DFT results

Sc2MgCu2 (#127) by r²SCAN => bare conduction-electron plasma energy E_p 3.92 eV, smallest principal value of unscreened ħω_p 3.45 eV, position of the lowest plasmon resonance 12.68 eV, −Re(ε)/Im(ε) at a wavelength of 633 nm 0.39, solar absorptance at zero transmittance 37 %, luminous transmittance T_lum for a 10 nm thin film 33 %
Y8PdGa2 (#12) by r²SCAN => bare conduction-electron plasma energy E_p 1.77 eV, smallest principal value of unscreened ħω_p 1.63 eV, position of the lowest plasmon resonance 12.57 eV, −Re(ε)/Im(ε) at a wavelength of 633 nm 0.15, solar absorptance at zero transmittance 44 %, luminous transmittance T_lum for a 10 nm thin film 30 %
Ca2Ir3AgSn4 (#115) by r²SCAN => bare conduction-electron plasma energy E_p 3.99 eV, smallest principal value of unscreened ħω_p 2.91 eV, position of the lowest plasmon resonance 13.72 eV, −Re(ε)/Im(ε) at a wavelength of 633 nm 0.78, solar absorptance at zero transmittance 36 %, luminous transmittance T_lum for a 10 nm thin film 40 %
AgAu2Zn6 (C2/m) by r²SCAN => bare conduction-electron plasma energy E_p 8.38 eV, smallest principal value of unscreened ħω_p 7.88 eV, position of the lowest plasmon resonance 11.73 eV, −Re(ε)/Im(ε) at a wavelength of 633 nm 0.87, solar absorptance at zero transmittance 20 %, luminous transmittance T_lum for a 10 nm thin film 20 %